Calculations on a (110)-oriented CrW5 surface (C2/m, #12) (8.9 Å slab) with PBEsol yield a calculated energy gap of 0.00 eV.
Calculations on the (100) surface of HfCo4As2 (P42/mnm) (10.4 Å film) with HISS (remark: doubtful: it includes the strain energy of another functional's geometry) yield a specific surface energy of 1.18 J m-2.